Computed values

| Formula | Space group | System | Theory | Longest Te bond length in the first coordination shell [Å] | Average Poisson strain [%] |
|---|---|---|---|---|---|
| Mn2SeTe | C222 | +2% uniaxial strain along [001] | PBEsol | 2.650 | -0.858 |